First-principles data

r2SCAN ΔSCF on r2SCAN+rVV10 geometries gives a surface Al atom (bonded to 6 Ru and 3 Al, and to Co of the adsorbate; level with the adsorbate-free surface's top heavy atom; one of 2 alike) beside intact adsorbed CoCp2 on clean RuAl(110) surface (adsorbate coverage of 1.00 per nm²) (remark: its lab check passed, but had no case like this; partly dissociated, with a bond stretched by over 18%; its calibration, in a metal, may not carry over; at best metastable, as a reacted form is lower) an Al 2p3/2 core-electron binding energy (CEBE) from EF on a scale anchored to one measured line of 72.07 eV.
optB88-vdW on rev-vdW-DF2 geometries gives an ordered monolayer of the phosphonic acid C8H19O3P (R-PO(OH)2 → RPO3* + H2, R = octyl) on clean Au(111) single-crystal surface (3.43 molecules/nm², 1 per cell) (remark: this kind of calculation missed its lab check; such changes were mostly too negative; noisy by about 0.05 eV; without the herringbone reconstruction) a WF shift vs. uncoated substrate of -0.03 eV.